First-principles data

Within DFT (r2SCAN), Ti on Hf's site next to interstitial N in monoclinic HfO2 (P21/c) (net spin 0 μB at charge -1 and 1 μB at charge -2, in a metastable form at charge -2) (remark: one charge is never the lowest (negative U); one vibration describes it poorly; such values missed their lab check) is found to have a Huang Rhys factor (charge -1, from the geometry of charge -2) of 33, an effective phonon energy (charge -1, along the -1/-2 configuration coordinate) of 23 meV, a Huang Rhys factor (charge -2, from the geometry of charge -1) of 26 and an effective phonon energy (charge -2, along the -1/-2 configuration coordinate) of 27 meV.
Within DFT (r2SCAN), a hafnium–fluorine defect pair (HfSi–FO) in α-quartz SiO2 (P3221, no. 154) (net spin 0 μB at charge +1 and 1 μB at charge 0, in a metastable form at charge +1) (remark: it has rearranged away from the named sites; one charge is never the lowest (negative U); one vibration describes it poorly; such values missed their lab check) is found to have a Huang Rhys factor (charge +1, from the geometry of charge 0) of 100, an effective phonon energy (charge +1, along the +1/0 configuration coordinate) of 33 meV, an effective phonon energy (charge 0, along the +1/0 configuration coordinate) of 30 meV and an emission width at 0 K (hole capture at charge 0) of 0.67 eV.
Mg on Si's site next to Si on N's site in beta-Si3N4 (P63/m) (on the N site with 3 Si neighbours at a mean 1.74 Å, net spin 0 μB at charge +3 and 1 μB at charge +2) was studied in DD-r2SCAN (remark: it has rearranged away from the named sites; one vibration describes it poorly; such values missed their lab check), where its Huang Rhys factor (charge +3, from the geometry of charge +2) equals 39, its effective phonon energy (charge +3, along the +3/+2 configuration coordinate) equals 22 meV, its Huang Rhys factor (charge +2, from the geometry of charge +3) equals 40, its effective phonon energy (charge +2, along the +3/+2 configuration coordinate) equals 25 meV, its emission width at 0 K (electron capture at charge +3) equals 0.44 eV and its emission width at 0 K (hole capture at charge +2) equals 0.45 eV.